DFT results

According to r2SCAN, Pu<sub>3</sub>YNa<sub>4</sub>S<sub>8</sub> (R-3m) has a saturation magnetisation μ_0M_s of 0.46 T.

At the r2SCAN level, Sn<sub>2</sub>Au<sub>3</sub>Ag<sub>2</sub> (P-1) shows an interband ε<sub>2</sub> at 0.5 eV of 53, an interband ε<sub>2</sub> at 0.75 eV of 53, an interband ε<sub>2</sub> at 1 eV of 43, an interband ε<sub>2</sub> at 1.25 eV of 33, an interband ε<sub>2</sub> at 1.5 eV of 29 and an interband ε<sub>2</sub> at 2 eV of 22.